formula & case & method & remark & E(adsorbed products) − E(separated reactants) [eV] \\
\hline
amorphous MoO3 with 4.1 OH per nm² (a model of molybdenum's native oxide) & reaction MoCl5 → MoCl4* + Cl* at a full inhibitor layer of pyridine (bound by pyridine → C5H4N* + H*; 2.0 per nm²), 1.46 nm² cell & optB88-vdW//r2SCAN+rVV10 & not checked against measurements; a surface atom is drawn up, over an unknown barrier; its electronic state is in doubt; may be too low, as electrons probably enter the slab's coarsely sampled conduction band; one patch of a glass that a learned potential made & -2.51 \\
bare W(110) & reaction MoO2(acac)2 → MoO(acac)2* + O* (MoO2(acac)2 = bis(acetylacetonato)dioxomolybdenum) at a full inhibitor layer of aniline (bound by aniline → C6H6N* + ½ H2; 2.7 per nm²), 1.48 nm² cell & optB88-vdW//r2SCAN+rVV10 & not checked against measurements & -2.70 \\